Simulation summary

Mo7N24 (Im-3m) by r²SCAN => formation energy 0.0 eV per atom
trigonal AlMn3V2 (P-3m1) by LDA => formation energy -0.3 eV per atom
Ca5Bi6NiO12Cl6 (Amm2) by r²SCAN => formation energy -2.0 eV per atom
Ni2Mo3O8 (P63mc) by r2SCAN+U => formation energy -1.7 eV per atom
rhombohedral Ta2CoS6 (R-3m) by r2SCAN+rVV10 => formation energy -0.9 eV per atom
trigonal AlMn3NbZr (P-3m1) by r²SCAN => formation energy -0.2 eV per atom
orthorhombic Cr4Sb2P3 (Pmn21) by r2SCAN+rVV10 => formation energy -0.3 eV per atom
Y12Fe2Ni2GaPb (Immm) by r²SCAN => formation energy -0.3 eV per atom